First-principles data

- Hf3ScGe4Sb4 (I4mm): PET-OMAD-S (machine-learned potential) volume 20.3 A^3/atom
- ordered Pb2BiI0.25Br0.75 (R-3m): PET-MAD-S 1.6 (machine-learned potential) formation energy per atom -0.39 eV per atom
- Mo5B3 (Fmmm), sulfur-on-boron substitution (S_{B}) (10-fold site), 1 in 12: PBEsol density of states N(E) averaged over approximately E_F ± 0.4 eV 0.556 states/eV per atom
- CeCuOS (P4/nmm): HSE06+SOC net magnetic moment μ 0.21 Bohr magnetons per atom